Calculated properties

Cu6PbSn (space group Pmm2, No. 25) / r²SCAN / net magnetic moment μ 0.00 μB/atom
orthorhombic BaCl2 (space group Pnma) / r²SCAN / net magnetic moment μ 0.00 μB/atom